First-principles data

formula & case & theory & remark & result \\
\hline
clean (100) surface of TiN & reaction Si(nPr)Cl3 → Si(nPr)Cl2* + Cl* (Si(nPr)Cl3 = trichloro(propyl)silane), supercell area of 1.16 nm² & r2SCAN+rVV10 & not checked against measurements & reaction energy from the separated reactants to the adsorbed products -2.10 eV \\
Cu$_{2}$O(100) model of the Cu native oxide, with 5.6 bridging OH sites per nm² & HfCl4 adsorbed on a full inhibitor layer of butanethiol (bound by BuSH + OH* → C4H9S* + H2O; 5.6 per nm²), in-plane cell area 1.43 nm², pressure of the gas 10 Pa & transition-state theory on optB88-vdW//r2SCAN+rVV10 & not checked against measurements; with estimated vibrations & log10 θ$_{eq}$ of the intact molecule at 250 °C, neglecting reactions -9.2 \\
gas-phase reaction Ge(OEt)4 + NH3 → Ge(NH2)(OEt)3 + EtOH & - & ωB97M-V//PBE0-D3(BJ) & not checked against measurements & ΔrH(298 K) 27.2 kJ mol⁻¹; free energy change ΔG for the reaction at 298 K, 1 bar 16 kJ mol⁻¹; free energy change ΔG for the reaction at 500 K, 1 bar 7 kJ mol⁻¹; free energy change ΔG for the reaction at 700 K, 1 bar -4 kJ mol⁻¹ \\
tetragonal P42/nmc HfO$_{2}$ with Al and Nb substituting 6.25% and 6.25% of the cations, respectively & cell and ions relaxed to zero stress, single Hf$_{28}$Al$_{2}$Nb$_{2}$O$_{64}$ SQS cell & r2SCAN+rVV10 & not checked against measurements; the tetragonal cell is distorted, and is tetragonal only on average & short lattice constant of the pseudocubic cell 5.025 Å; b$_{pc}$ (a$_{pc}$ ≤ b$_{pc}$ ≤ c$_{pc}$) 5.057 Å; largest pseudocubic lattice parameter 5.219 Å \\
Si(110), with one H on each top Si atom versus amorphous SiO2 with 4.1 OH per nm² & initial uptake of SiH3Cl with no inhibitor, under 10 Pa of precursor & transition-state theory on HSE06-D3(BJ)//r2SCAN+rVV10 (no better than guessing on published processes) & r2SCAN+rVV10 missed its lab check on sticking probabilities; first steps on ideal surfaces, not a film's selectivity; one patch of a glass that a learned potential made; the limits are for a further step that takes 1 s or no time; the slab has a lower form; this approach missed its lab check on selectivity & lower limit of log10 of the uptake rate on H-terminated Si(110) over that on SiO2 (400 °C) -8.9; lower limit of log10 of the uptake rate on H-terminated Si(110) over that on SiO2 (500 °C) -7.6; lower limit of log10 of the uptake rate on H-terminated Si(110) over that on SiO2 (600 °C) -6.7; upper limit of log10 of the uptake rate on H-terminated Si(110) over that on SiO2 (400 °C) -7.4; upper limit of log10 of the uptake rate on H-terminated Si(110) over that on SiO2 (500 °C) -6.4; upper limit of log10 of the uptake rate on H-terminated Si(110) over that on SiO2 (600 °C) -5.6 \\
bare Mo(110) & bis(cyclopentadienyl)dihydridomolybdenum adsorbed on a full inhibitor layer of butanethiol (bound by BuSH → C4H9S* + ½ H2; 5.9 per nm²), less one molecule per cell,, 1.54 nm² cell, gas at 10 Pa & transition-state theory on optB88-vdW//r2SCAN+rVV10 & not checked against measurements; with estimated vibrations & log10 θ$_{eq}$ of the intact molecule at 250 °C, neglecting reactions -7.0 \\
gas-phase reaction [Mg(OEt)2]2 → 2 Mg(OEt)2 & - & a collision-limit estimate on ωB97M-V//PBE0-D3(BJ) & not checked against measurements & maximum possible log10 k∞ at 200 °C, k∞ in s⁻¹ -11.3; maximum possible log10 k∞ at 300 °C, k∞ in s⁻¹ -5.9; maximum possible log10 k∞ at 400 °C, k∞ in s⁻¹ -2.1 \\
H atom transfer from adsorbed CHCHCHCHCH to the Si-terminated NbSi$_{2}$(10-12) surface, leaving CHCHCHCCH* & - & optB88-vdW//rev-vdW-DF2 & the same calculation in rev-vdW-DF2 missed its lab check & transition-state energy relative to the adsorbed reactant 0.79 eV \\